## Ga4InP3As2 [I-4m2]
GFN1-xTB (tight binding) results
elastic constant C44: 34.92 GPa
Poisson's ratio (Hill average): 0.298
Vickers hardness (empirical estimate): 4.612 GPa
longitudinal speed of sound in a polycrystal: 4.857 km/s
transverse speed of sound in a polycrystal: 2.607 km/s
elastic Debye temperature: 302.5 K

## Sc-Pt-Cu compound ScPt6Cu [P4/mmm]
PET-OMat-S (machine-learned potential) results
elastic constant C44: 101.8 GPa
Poisson's ratio (Hill average): 0.339
longitudinal speed of sound in a polycrystal: 4.174 km/s
transverse speed of sound in a polycrystal: 2.062 km/s
elastic Debye temperature: 277.0 K

## BaSrAu2P2 [P-3m1]
vdW-DF2 results
elastic constant C44: 22.51 GPa
Poisson's ratio (Hill average): 0.268
longitudinal speed of sound in a polycrystal: 3.539 km/s
transverse speed of sound in a polycrystal: 1.993 km/s
elastic Debye temperature: 219.7 K

## W-Cu compound W4Cu3 [P6/mmm]
PET-MAD-S 1.6 (machine-learned potential) results
elastic constant C44: 42.03 GPa
Poisson's ratio (Hill average): 0.338
longitudinal speed of sound in a polycrystal: 4.616 km/s
transverse speed of sound in a polycrystal: 2.282 km/s
elastic Debye temperature: 316.9 K

## SiSbSe3 [R-3]
rVV10 results
elastic constant C44: 9.94 GPa
highest zone-centre vibration of the computed cell: 509.3 cm⁻¹
Poisson's ratio (Hill average): 0.292

## VMn3In2C2 [P3m1]
PET-OMat-S (machine-learned potential) results
elastic constant C44: 75.81 GPa
Poisson's ratio (Hill average): 0.230
longitudinal speed of sound in a polycrystal: 5.496 km/s
transverse speed of sound in a polycrystal: 3.256 km/s
elastic Debye temperature: 458.3 K

## Sr-Pd-Al compound SrPdAl3 [I4mm]
PET-OMat-S (machine-learned potential) results
elastic constant C44: 37.22 GPa
Poisson's ratio (Hill average): 0.303
longitudinal speed of sound in a polycrystal: 5.003 km/s
transverse speed of sound in a polycrystal: 2.660 km/s
elastic Debye temperature: 319.8 K

## Rb2FeBr4 [I4/mmm]
PBEsol results
remark: not the ground state
elastic constant C44: -20.09 GPa
largest spin moment on one atom: 3.511 μB